## SnSi4CGe4 in Cm, no. 8, +0.8% equibiaxial strain in (001)
PET-MAD-S 1.6 (machine-learned potential) results
strain energy Es: 1.301 meV/atom
mean biaxial stress (tension positive): 1.322 GPa

## GeSi2N4 in P2_1/m, no. 11, +2% biaxial (001) strain at constant perpendicular cell length
PET-OMat-S (machine-learned potential) results
strain energy Es: 13.36 meV/atom
mean biaxial stress (tension positive): 9.118 GPa

## Al3InN4 in Cm, -0.75% uniaxial strain along [010]
DFT (r2SCAN) results
strain energy Es: 0.633 meV/atom
σ (uniaxial, tension positive): -2.179 GPa

## CdZn5S3Se3 in Cm, no. 8, -1.5% biaxial (001) strain at constant perpendicular cell length
Stillinger-Weber (force field) results
strain energy Es: 5.291 meV/atom
mean biaxial stress (tension positive): -2.666 GPa

## ferroelectric lithium metaniobate, +1.5% biaxial (0001) strain at constant perpendicular cell length
MACE-MPA-0 (machine-learned potential) results
strain energy Es: 3.459 meV/atom
mean biaxial stress (tension positive): 3.188 GPa

## ordered Mg0.25Zn0.75O in P3m1, no. 156, [0001] axis strained uniaxially by +2%
rigid-ion Morse (force field) results
strain energy Es: 1.360 meV/atom
σ (uniaxial, tension positive): 1.970 GPa

## Bi3Se4Br in C2/m, -1.6% uniaxial strain along [010]
GFN1-xTB (tight binding) results
strain energy Es: 1.329 meV/atom
σ (uniaxial, tension positive): -1.068 GPa

## Sn2S3Se in Cm, +0.75% biaxial strain in the (100) plane
MACE-MPA-0+D3(BJ) (machine-learned potential) results
strain energy Es: 1.299 meV/atom
mean biaxial stress (tension positive): 1.183 GPa

## MnCoP in P-62m, no. 189, +1.2% equibiaxial strain in (0001)
PET-OMat-S (machine-learned potential) results
strain energy Es: 2.474 meV/atom
mean biaxial stress (tension positive): 3.233 GPa

## ordered Zr0.5Ti0.5Se2 in P2/m, no. 10, -2.4% equibiaxial strain in (100)
r²SCAN+D3(BJ) results
strain energy Es: 12.67 meV/atom
mean biaxial stress (tension positive): -3.491 GPa

## defect chalcopyrite zinc indium selenide, +2% biaxial (001) strain at constant perpendicular cell length
DFT (PBE) results
strain energy Es: 4.346 meV/atom
mean biaxial stress (tension positive): 1.171 GPa

## TiMo3C4 in C2/m, no. 12, +0.5% equibiaxial strain in (001)
PET-OMAD-S (machine-learned potential) results
strain energy Es: 0.906 meV/atom
mean biaxial stress (tension positive): 2.877 GPa